With BEEF-vdW, we obtain for ordered Ga0.75Al0.25P0.25Sb0.75 in P3m1 an electronic density of states near the Fermi level (within about 0.2 eV) of 0.023 states/eV per atom.
Calculations on the (100) surface of Hf2CuIn in I4/mmm (11.0 Å film) with r²SCAN+rVV10 yield an electronic density of states near the Fermi level (within about 0.2 eV) of 0.852 states/eV per atom.
Calculations on an Al5CoCu3Ni(110) slab in P4mm (8.2 Å thin film) with r²SCAN yield an electronic density of states near the Fermi level (within about 0.2 eV) of 0.320 states/eV per atom, a spin polarization near the Fermi level of 6.38 % and a maximum local spin moment of 1.229 μB.
Calculations on BaMg2Ag2Ga2 in R-3m with r²SCAN yield an electronic density of states near the Fermi level (within about 0.2 eV) of 0.524 states/eV per atom.
With HSE06, we obtain for a (110) film of InNiY2 (around 7 Å in thickness, indices relative to the ordered structure's axes, outermost In exchanged for Mg) an electronic density of states near the Fermi level (within about 0.2 eV) of 0.668 states/eV per atom.
With HSE12s, we obtain for a La3STe2(11-20) slab in P-3m1 (8.6 Å thin film) an electronic density of states near the Fermi level (within about 0.2 eV) of 0.524 states/eV per atom.
Calculations on a (10-10) film of Co5Fe6Ni (~10 Å slab cut parallel to {211} of the cubic parent structure, with Pt occupying the outermost Fe sites) with r²SCAN yield an electronic density of states near the Fermi level (within about 0.2 eV) of 0.563 states/eV per atom, a spin polarization near the Fermi level of -54.11 % and a maximum local spin moment of 3.172 μB.
With r²SCAN, we obtain for a (11-20) film of CY3 (around 7 angstroms thick, outermost yttrium swapped out for lanthanum) an electronic density of states near the Fermi level (within about 0.2 eV) of 0.817 states/eV per atom.
Calculations on the (100) surface of NbNi2Al5 in I4/mmm (9.8 Å film) with HISS (remark: doubtful) yield an electronic density of states near the Fermi level (within about 0.2 eV) of 0.229 states/eV per atom.
Calculations on an AgGa2Rh2(100) slab in P4/mbm (10.6 Å thin film) with r²SCAN+D3(BJ)-ATM yield an electronic density of states near the Fermi level (within about 0.2 eV) of 0.430 states/eV per atom.
With TM, we obtain for MoTi2 in I4/mmm an electronic density of states near the Fermi level (within about 0.2 eV) of 1.617 states/eV per atom and a mean Fermi velocity ⟨vF⟩ of 2.609 10⁵ m/s.
With r²SCAN, we obtain for a CoNi3Pt(110) slab in I4mm (3.6 Å thin film) an electronic density of states near the Fermi level (within about 0.2 eV) of 1.073 states/eV per atom, a spin polarization near the Fermi level of -72.39 % and a maximum local spin moment of 2.086 μB.
Calculations on the (11-20) surface of VCo2Si3 in R3m (5.6 Å film) with r²SCAN yield an electronic density of states near the Fermi level (within about 0.2 eV) of 0.687 states/eV per atom.
With PBEsol, we obtain for an ordered Zr0.4Ti0.6C(010) slab in Immm (8.9 Å thin film) an electronic density of states near the Fermi level (within about 0.2 eV) of 0.173 states/eV per atom.
Calculations on Au3Mg2Ti in P4/mmm with r²SCAN yield an electronic density of states near the Fermi level (within about 0.2 eV) of 0.464 states/eV per atom, a spin polarization near the Fermi level of 15.35 % and a maximum local spin moment of 0.937 μB.
With optPBE-vdW, we obtain for C2SbSiTi4 in P-6m2 an electronic density of states near the Fermi level (within about 0.2 eV) of 0.535 states/eV per atom.
With r²SCAN+SOC, we obtain for an In2Pt(311) slab in Fm-3m (7.7 Å thin film) an electronic density of states near the Fermi level (within about 0.2 eV) of 0.497 states/eV per atom.
Calculations on an Au5MgSr(100) slab in I-4m2 (7.1 Å thin film) with mBEEF yield an electronic density of states near the Fermi level (within about 0.2 eV) of 0.327 states/eV per atom.
Calculations on the (001) surface of Fe4PdNi7 in P-1 (6.1 Å film) with HSE06 yield an electronic density of states near the Fermi level (within about 0.2 eV) of 0.330 states/eV per atom, a spin polarization near the Fermi level of -32.34 % and a maximum local spin moment of 3.473 μB.
With rMS-RPBEl, we obtain for FOPu in P4/nmm (remark: doubtful) an electronic density of states near the Fermi level (within about 0.2 eV) of 1.617 states/eV per atom and a spin polarization near the Fermi level of 100 %.
With r²SCAN, we obtain for ordered Mg0.75Zn0.25Ga in Immm an electronic density of states near the Fermi level (within about 0.2 eV) of 0.322 states/eV per atom.
With r²SCAN, we obtain for a (110) film of PdSn (around 10 angstroms thick, outermost tin swapped out for silicon) an electronic density of states near the Fermi level (within about 0.2 eV) of 0.337 states/eV per atom.
With SG4, we obtain for an IrLaSn(10-10) slab in P-62m (19.3 Å thin film) an electronic density of states near the Fermi level (within about 0.2 eV) of 0.720 states/eV per atom.
Calculations on AsPd3Se in C2/m with HSE03 yield an electronic density of states near the Fermi level (within about 0.2 eV) of 0.461 states/eV per atom.